| Compound | Space group | Theory | Result |
|---|---|---|---|
| LaRh2Si | Cmcm | r2SCAN meta-GGA | shear modulus μ 50.2 GPa; Young modulus 134 GPa; Poisson ratio 0.34; D_calc 8.22 g/cm3; bulk modulus B 139 GPa; A^U 0.34 |
| LaAuO3 | Pbcm | r2SCAN meta-GGA | ratio of bulk to shear moduli (K/G) 2.28; speed of sound (longitudinal) 4.67 km s⁻¹; speed of sound (transverse waves) 2.46 km s⁻¹; vm 2.75 km s⁻¹; Debye temperature 331 K; minimum lattice thermal conductivity κ_min 0.87 W m⁻¹ K⁻¹ |
| barium hafnium sulfide | Pnma | r2SCAN meta-GGA | E_hull 0.0 meV per atom; cohesive energy per atom 5.59 eV per atom; D_calc 5.59 g/cm3; energy of formation including the spin-orbit interaction -2.137 eV per atom |
| Fr2Sn3Te5 | C2/m | r²SCAN+rVV10 | enthalpy of formation -0.59 eV per atom |
| ruthenium monoboride | P6_3/mmc | r2SCAN meta-GGA | average Bader volume of Ru 13.0 Å^3; average Bader volume of B 7.3 Å^3 |
| antifluorite Li6CoO4 | - | r²SCAN+U | incompressibility 94 GPa |
| Cs2ReCl4F2 | C2/m | HSE06 hybrid DFT | computed electronic band gap 3.00 eV |
| Y3Ni3Ir | Cmcm | r2SCAN meta-GGA | enthalpy of formation -0.49 eV per atom |
| CsCu4S3 | P4/mmm | r2SCAN meta-GGA | density of states at the Fermi level 0.49 per eV per atom |
| HfNiAuAl | P-3m1 | r2SCAN meta-GGA | spectral position of the reflectivity minimum 520 nm; reflectivity at the dip 43 % |
| SrPtZn2 | R-3m | r2SCAN meta-GGA | mean atoms-in-molecules (AIM) charge on Sr 1.41 e; mean atoms-in-molecules (AIM) charge on Pt -1.47 e; mean atoms-in-molecules (AIM) charge on Zn 0.03 e |
| ErNiAl4 | Cmcm | r2SCAN meta-GGA | average Bader volume of Er 16.3 Å^3; average Bader volume of Ni 27.6 Å^3; average Bader volume of Al 14.2 Å^3 |